[r2SCAN meta-GGA] tetragonal Al3GeLa2Zn4 [P-4m2, #115]: N(EF) = 0.29 per eV per atom
[HSE06 hybrid DFT] monoclinic Ca2N2O11Ti6 [Cm, #8]: theoretical energy gap = 3.37 eV
[r²SCAN+U] CaLaCrTiO6 [Pc]: VB1–VB2 splitting in the spin channel of the VBM = 0.16 eV
[r2SCAN meta-GGA] cubic AlHfIrRu [F-43m, #216]: shear modulus μ = 131 GPa, modulus of elasticity = 331 GPa, Poisson's coefficient ν = 0.26, density = 13.6 g cm⁻³, bulk modulus B = 231 GPa, universal elastic anisotropy index = 0.00
[r²SCAN shifted to the HSE06 gap] monoclinic Cu2PuRb2S4 [C2/m, #12]: n (E ∥ a, λ = 589 nm) = 1.06, refractive index at 589 nm at 22° to the c axis = 2.25, refractive index at 589 nm for light polarized at 14° to b = 2.35
[r2SCAN meta-GGA] LiMnP [P4/nmm]: electron mass m* in the basal (ab) plane = 1.7 m_0, electron effective mass along the c axis = 6.2 m_0
[r²SCAN+U] BaVAs2O8 [P21/c]: electron density-of-states effective mass = 18 m_0, Nc at 300 K = 1.9e+21 cm^-3, CB1–CB2 separation within the CBM spin channel = 0.00 eV, mh* (DOS) = 23 m_0, effective density of states for holes at T = 300 K = 2.8e+21 cm^-3, VB1–VB2 splitting in the spin channel of the VBM = 0.00 eV
[HSE06 hybrid DFT] tetragonal CaMnNbO6Sr [I-4m2, #119]: maximum magnitude of the atomic-sphere moment μ(Mn) = 3.26 μB
[r2SCAN meta-GGA] orthorhombic OSe2Y2 [Pnma, #62]: me*[010] = 0.26 m_0, electron effective mass along the c axis = 0.75 m_0, effective electron mass in the a direction = 1.8 m_0
[r²SCAN+U] monoclinic BaCr3La3O12Ti [P2/c, #13]: magnetization M = 0.00 Bohr magnetons per atom
[r2SCAN meta-GGA] cubic NiV3 [Pm-3n, #223]: imaginary part of the interband dielectric function at 3 eV = 18, imaginary part of the interband dielectric function at 5 eV = 9.0
[r2SCAN meta-GGA] tetragonal AuIr4Nb5 [P4/mmm, #123]: CIE L* = 80, CIELAB red-green coordinate a* = -3, CIELAB b* = -1, C* value in CIELAB color space = 3